| Compound | Space group | Case | Method | Remark | Result |
|---|---|---|---|---|---|
| the gas-phase protolysis PtF6 + HN(CH3)2 → Pt(N(CH3)2)F5 + HF | - | - | r²SCAN-D4//ωB97X-D3(BJ) | the same calculation in ωB97M-V missed its lab check on activation energies; strong spin-orbit coupling is left out | enthalpy of activation at 298 K (triplet pathway, from separated reactants) -80.1 kJ/mol |
| F-43m AlP containing 7.6×10²⁰ cm⁻³ of Si_Al defects (3.12% of Al sites) | - | without spin-orbit coupling, periodic arrangement of neutral dopant atoms, undoped bulk r2SCAN cell dimensions | HSE06 on r²SCAN geometries | this method missed its lab check | calculated dopant-induced band-gap change ΔEg between host-derived band edges -0.043 eV |
| Ir(111), with a quarter layer of O in fcc hollows (2×2) | - | C atom (bonded to H, 2 C and Ru; one of 7 alike) of intact adsorbed Ru(EtCp)2, coverage 0.98 per nm² | RPBE ΔSCF on r²SCAN+rVV10 geometries | not checked against measurements; partly dissociated, with a bond stretched by over 18%; the hole is probably overscreened in this small cell | core-level C 1s binding-energy shift (relative to C bonded to H, 2 C and Ru in gaseous Ru(EtCp)2, a mean over 7 such atoms, after adding the adsorbate-free surface's work function) 0.79 eV |
| a-InGaZnO4 (6.9 OH/nm²) | - | band of the Ga-F stretch of F bonded to Ga and W (mixed with the Zn-O stretch of OH bonded to two Zn; one mode per cell) at the reacting site before the step O-H* + O-WF5* → (O)2WF4* + HF (earlier: WF6 binds at O-H and loses F as HF), slab model with a cell area of 1.2 nm² | rev-vdW-DF2 | such values missed their lab check in r2SCAN+rVV10; one small patch, and a learned potential made the glass; less sure, as it couples to atoms that were held | wave number (harmonic) 449 cm^-1 |
| splitting of chemisorbed CH3NH into adsorbed CH3N and a hydrogen adatom on Al-terminated Ni2Al3(10-11) | - | - | r²SCAN+rVV10//rev-vdW-DF2 | not checked against measurements | energy change of the surface reaction, each species adsorbed on its own -0.03 eV |
| 4H-SiC | - | V_C-P_Si, cubic-like C and Si lattice sites, q = +1: m_tot = 0 μ_B, q = 0: m_tot = 1 μ_B, metastable geometry used for q = +1 | r2SCAN meta-GGA | the carrier changes its orbital on the way; such barriers missed their lab check, and real ones can be far lower | Marcus barrier for conduction-band electron capture by the +1 charge state 0.12 eV; classical h⁺ capture barrier (CCD curve crossing, q_initial = 0) 1.25 eV; Marcus barrier for hole capture in charge state 0 0.67 eV |
| unsupported (011) nanosheet comprising 8 cationic layers of orthorhombic Pca21-ZrO2 | - | P along c, adsorption of 1 NH2⁻ on the P+ surface and 1 H⁺ on the P− surface per 38 Å² | r²SCAN+rVV10 | not checked against measurements; the bare film is only metastable; sensitive to the arrangement of H | shift in bulk-based ionization potential from the bare-slab value (averaged over both surfaces) 0.35 eV |
| (01-12) InF3 | - | ligand transfer F* + GaCl3 → Cl* + GaFCl2, which hands Cl to a top In atom (originally bonded to 6 F), in-plane supercell area: 1.17 nm2 | HSE06-D3(BJ)//r²SCAN+rVV10 | r2SCAN+rVV10 missed its lab check on barriers; a higher saddle may lie on the way; a more strongly bound state lies off this path | effective activation energy Ea,eff (largest uphill climb from any state to a later one, desorption included) 1.68 eV |
| product complex of the gas-phase protolysis Pt(MeCp)(CH3)3 + HBr → Pt(CH3)3Br + MeCpH | - | singlet; MeCpH: 1-methylcyclopentadiene | r²SCAN-D4//ωB97X-D3(BJ) | not checked against measurements | H − H(separated reactants) at 298 K -58.3 kJ/mol |
| m-HfO2 | - | Ta_Hf-Ba_Hf, total magnetic moment 0 μB for q = -1 and 1 μB for q = -2 | HSE06 hybrid DFT | such values missed their lab check | lattice relaxation energy in charge state -1, starting from the relaxed structure of charge state -2 0.95 eV; electron–phonon coupling strength (Huang–Rhys factor) in charge state -1, from the geometry of charge state -2 24; effective vibrational quantum ħΩ at charge -1 along the generalized coordinate Q between charge states -1 and -2 32 meV; lattice relaxation energy in charge state -2, starting from the relaxed structure of charge state -1 0.89 eV; electron–phonon coupling strength (Huang–Rhys factor) in charge state -2, from the geometry of charge state -1 23; effective vibrational quantum ħΩ at charge -2 along the generalized coordinate Q between charge states -1 and -2 31 meV |
| gas-phase dissociation AsMe2(tBu) → AsMe2 + tBu | - | - | B2GP-PLYP-D3(BJ)//ωB97X-D3(BJ) | not checked against measurements | ΔE_diss(0 K) 2.43 eV |
| cubic ScAl3 | Pm-3m, cubic | L12, (001)[110] shear, remaining stress components relaxed to zero | r2SCAN meta-GGA | - | E_strain at shear strain γ = 21% 161.9 meV atom⁻¹ |
| Os | P63/mmc | in shear on (0001) along [1-100], other stresses relaxed | DFT (PBEsol) | the same calculation in r2SCAN missed its lab check | theoretical strength in shear τth (first local maximum of the Cauchy stress) 24.9 GPa |
| Ti–O bond cleavage in Ti(OH)3-OTi(OH)3 (TiO2 cluster model) by acetic acid in aqueous solution | - | microsolvated by 3 extra waters, 1 mol/L etchant, metal binds the entering ligand first | ωB97M-V/SMD//B3LYP-D4 | this method missed its lab check; rough, as its top isn't a saddle; B3LYP-D4 and ωB97M-V disagree, so the saddle may be misplaced; the metal has fewer neighbors than in many solids, so may react far more easily than its film; the metal may hold too few waters; ωB97M-V's barriers on metals are below measured ones; forms with a further bridge, which can be much lower, were left out | ΔG‡ component at 25 °C from the electronic energy in vacuum 48.7 kJ/mol; continuum solvation component of the Gibbs free energy barrier at 25 °C -7.7 kJ/mol; ZPE correction to the activation free energy at 25 °C 2.6 kJ/mol; thermal contribution to the activation enthalpy (excluding zero-point energy) at 25 °C -4.6 kJ/mol; entropic barrier −TΔS‡ at 25 °C 8.3 kJ/mol |
| interstitial H near the HfO2/Ge(001) interface | - | 0.4 Å into the Ge from interface 2, the lower (001) face of Ge against HfO2, bonded to 1 O at charge +1, bonded to 1 O at charge -1 | HSE06 hybrid DFT | one site in one model; its rebonding leaves an atom further out short of a bond | net spin magnetic moment in charge state 0 1 μ_B; minimum bond length at the H atom (H–Ge bond), charge state 0 1.569 Å; IAO charge on the hydrogen atom (q = 0) -0.03 e; largest Hirshfeld-projected spin on any one atom, an Ge atom, charge state 0 0.38 μ_B |
| reaction CH4* → CH3* + H* on Al-terminated Al3Ti(110) precovered with 8.6 CH3 per nm² | - | periodic surface cell of 1.4 square nanometres | r²SCAN+rVV10//rev-vdW-DF2 | the same calculation in rev-vdW-DF2 missed its lab check on clean surfaces' barriers; the layer has a lower arrangement that the search missed; the surface itself rearranges; counts from the reactant's rearranged layer; the top may be too high, as its layer is in a higher form than the reactant's; the layer is metastable | transition-state energy relative to the gas-phase reactant 2.63 eV; TS energy shift, covered minus clean surface, gas-referenced 1.06 eV |